Computed values

Pt1 S6 Ta2 (C2/m) by optB88-vdW -> electronic DOS in a window of about ±0.4 eV centered on the Fermi energy 0.125 states/eV per atom
Cu4 In1 La1 (Cmmm) by PBEsol -> electronic DOS in a window of about ±0.4 eV centered on the Fermi energy 0.543 states/eV per atom
KNa2P (Pmmn), neutral F interstitial, 32-atom cell by r²SCAN -> largest single-site spin moment (m_max) 0.136 μB
Ti6VMoC4 (R3m), neutral O interstitial, 24-atom cell, from the pure elements by LDA (remark: doubtful: it includes the strain energy of another functional's geometry) -> defect formation energy -6.72 eV
O3 Si1 Sr1 (Pm-3m), substitutional Ir on the Sr site (IrSr), 1-in-8 replacement by r²SCAN -> total spin magnetic moment of the cell 3 μB, largest single-site spin moment (m_max) 2.380 μB
Al7 Ga2 W2 (C2/m) by r²SCAN -> heat of formation -0.06 eV/atom
Ga3 Nb4 Ta1 (I4/mcm), (101) slab, 9.1 Å thick film by HSE06 -> computed band gap 0.00 eV
Al1 Co1 (P3m1), (11-20) slab, 8.0 Å thick film by HSE06 -> net magnetic moment μ 0.87 Bohr magnetons per atom